Simulation summary

clean Co(0001), reaction [C4H9O3P]H* + MoO2Cl2 → [C4H9O3P]MoOCl2(OH)* at a full inhibitor layer of butylphosphonic acid (bound by BuPO3H2 → PC4H10O3* + ½ H2; 5.4 per nm²), 1.47 nm² periodic slab model / r2SCAN+rVV10 (remark: an unconfirmed saddle) / TS H···O distance, shorter reacting contact: 0.99 Å / longer of the two reacting H-O distances at the TS: 1.73 Å / transition-state Mo–O distance (reacting atoms): 2.79 Å
clean Ru(0001), reaction [C4H6O2]H* + RuO4 → [C4H6O2]ORuO2(OH)* at a full inhibitor layer of butanoic acid (bound by nPrCOOH → C4H7O2* + ½ H2; 6.3 per nm²), 1.57 nm² periodic slab model / r2SCAN+rVV10 (remark: an unconfirmed saddle) / transition-state H–O distance (reacting atoms): 1.07 Å / transition-state C–O distance (reacting atoms): 2.20 Å / transition-state C–H distance (reacting atoms): 1.60 Å
Cu₂O(100) surface bearing 5.6 bridging OH groups per nm², representing the native oxide of copper, reaction Ru(EtCp)2 → C14H17Ru* + H* (by C-H scission, and then H2O leaves to the gas; Ru(EtCp)2 = bis(ethylcyclopentadienyl)ruthenium) at a full inhibitor layer of 3-hexyne (bound by hexyne + H* → C6H11*; 2.8 per nm²), less one molecule per cell,, 1.43 nm² periodic slab model / r2SCAN+rVV10 / transition-state H–O distance (reacting atoms): 1.23 Å / transition-state C–Cu distance (reacting atoms): 1.94 Å / transition-state C–H distance (reacting atoms): 1.44 Å / transition-state O–Cu distance (reacting atoms): 2.71 Å